DFT results

compound & system & theory & remark & result \\
\hline
uncovered (111) face of aluminum & Ga atom (in C2H6Ga; bonded to 2 C, and to 3 Al of the surface) of the adsorbed product of the step GaMe3 → GaMe2* + Me*, coverage 0.91 per nm² & r2SCAN+rVV10 & the product may have lower forms & interatomic distance between bonded Ga and C atoms 1.99 Å; smallest r(Ga–Al) to a substrate atom 2.73 Å; d$_{max}$(Ga–Al_surf) 2.81 Å; height along the surface normal, measured from the adsorbate-free slab's topmost heavy atom 2.2 Å \\
hydroxylated α-cristobalite SiO$_{2}$(101) (single silanols, 4.9 OH/nm²) & Ga atom (bonded to 2 C and Cl, and to O of the surface) of intact adsorbed GaMe2Cl, coverage 0.61 per nm² & r2SCAN+rVV10 & - & interatomic distance between bonded Ga and C atoms 1.94 Å; interatomic distance between bonded Ga and Cl atoms 2.28 Å; distance from adsorbate Ga to the bonded surface O atom 2.13 Å; height along the surface normal, measured from the adsorbate-free slab's topmost heavy atom 1.6 Å \\